Within r2SCAN+rVV10, Ni(111) slab, initially bare, with S surface coverage of 4.8 atoms per square nanometre (lateral cell area of 0.62 nm²) (remark: from a provisional projection) is found to have an ICOHP_avg(S–Ni) for fcc-hollow S adatoms each bound to 3 Ni of -2.85 eV and an average order of the S–Ni bonds as given by ICOBI for added sulfur occupying an fcc hollow and attached to 3 Ni of 0.46.
Within a collision-limit estimate on ωB97M(2)//PBE0-D3(BJ), the gas-phase reaction Si(CH2SiMe3)F3 → SiF3 + CH2SiMe3 (remark: not checked against measurements) is found to have an upper-limit estimate of log10(k∞ / s⁻¹) at T = 200 °C of -27.9, an upper-limit estimate of log10(k∞ / s⁻¹) at T = 300 °C of -19.6 and an upper-limit estimate of log10(k∞ / s⁻¹) at T = 400 °C of -13.7.
MoO2Cl2 adsorbed on a full inhibitor layer of 1,3-dimethylimidazol-2-ylidene (bound by IMe → C5H7N2* + ½ H2; 3.4 per nm²) on pristine TiN(100) (lateral cell area 1.78 nm², under 10 Pa of gas) was studied in transition-state theory on rev-vdW-DF2//r2SCAN+rVV10 (remark: not checked against measurements; its electronic state is in doubt; with estimated vibrations), where its log10 θeq of the intact molecule at 400 °C, neglecting reactions equals 0.0.
Within r2SCAN+rVV10, an F atom (in F5Mo; bonded to Mo, and to Al of the surface; F-Mo 2.06 Å, F-surface Al 1.84 Å) of reacted MoF6 (split into F5Mo (on Al and Ru) and F (on Al and Ru)) on pristine RuAl(110) (adsorption density 1.00 nm⁻²) (remark: other products may be lower) is found to have a perpendicular height above the outermost heavy atom of the adsorbate-free substrate of 1.9 Å.
Within RPBE//rev-vdW-DF2, SiH₂F* → SiHF* + H* on Ir(211) (remark: not checked against measurements; a pose with a barely broken bond is lower) is found to have a reaction energy at infinite separation of the adsorbed species of -1.35 eV.
Methoxo(methyl)bis(methylcyclopentadienyl)hafnium adsorbed on a full inhibitor layer of 3-hexyne (bound by hexyne → C6H9* + ½ H2; 3.2 per nm²), less one molecule per cell, on bare Ru(0001) (1.57 nm² cell) was studied in transition-state theory on r2SCAN+rVV10 (remark: not checked against measurements; with estimated vibrations), where its lg(k_des/s⁻¹), molecular desorption, T = 150 °C equals 11.8.
Nb5Ni4P4 (space group I4/m) (r2SCAN structure) was studied in HSE06 + Boltzmann transport with a constant mean free path (remark: not checked against measurements), where its Δρ⊥/ρ0 (orbital, averaged over three axes, Bλ = 100 T·nm) equals 2.5 %, its Δρ⊥/ρ0 (orbital, averaged over three axes, Bλ = 1000 T·nm) equals 57 %, its longitudinal orbital magnetoresistance Δρ/ρ at Bℓ = 100 T nm, averaged over three axes equals 1.1 % and its longitudinal orbital magnetoresistance Δρ/ρ at Bℓ = 1000 T nm, averaged over three axes equals 24 %.
Within HSE06 on r2SCAN geometries, an In atom (bonded to 5 O; to 6 O without the defect; 2.55 Å from the defect) at an O vacancy holding one H (charge -1; as H on metal; the missing O was bonded to 3 In and 1 Ga; nearest metals In at 2.0 Å, Ga at 2.1 Å, In at 2.5 Å, In at 3.3 Å and In at 3.6 Å) in a-InGaO (In:Ga = 3:1) (remark: such values missed their lab check, which had only other elements; a learned potential made the glass; it may ionize in a larger cell; metals trap two of the electrons, and in HSE06 such forms are almost never as stable as charge +1; includes a lasting rearrangement of the glass) is found to have a ¹¹⁵In nuclear quadrupole coupling constant (C_Q) of 217 MHz.